First-principles data

When an O atom (bonded to 4 In; 3.27 Å from the defect) at interstitial H (charge -1; as H on metal; nearest metals Zn at 1.6 Å, Zn at 1.6 Å, In at 2.9 Å, In at 2.9 Å and In at 3.2 Å) in amorphous ternary oxide containing indium and zinc in a mole ratio of 1 to 1 is calculated with r2SCAN (remark: such values missed their lab check; a learned potential made the glass; usually not the lowest form at this charge; includes a lasting rearrangement of the glass), the ¹⁷O C_Q is -1.92 MHz and the η (EFG) is 0.85. We ran LAK on r²SCAN geometries on an O atom (bonded to 1 Ga and 3 Zn; 2.94 Å from the defect) at an O vacancy holding two H (charge 0; as two H on metals; the missing O was bonded to 4 Zn; nearest metals Zn at 1.8 Å, Zn at 2.1 Å, Zn at 2.4 Å, Zn at 2.8 Å and Ga at 3.4 Å) in amorphous In-Ga-Zn oxide (In:Ga:Zn = 1:3:6) (remark: such values missed their lab check; a learned potential made the glass; the sign means little, as η is near 1) and found that its ¹⁷O C_Q is -2.04 MHz.